r2SCAN meta-GGA predicts that ScMgRhIr (space group F-43m) has a real relative permittivity (n² − k²) at 633 nm of -6.2 and an imaginary dielectric function ε2(633 nm) of 15.

r2SCAN meta-GGA predicts that ScCo4Si2 (space group P42/mnm) has a real relative permittivity (n² − k²) at 633 nm of -3.9 and an imaginary dielectric function ε2(633 nm) of 27.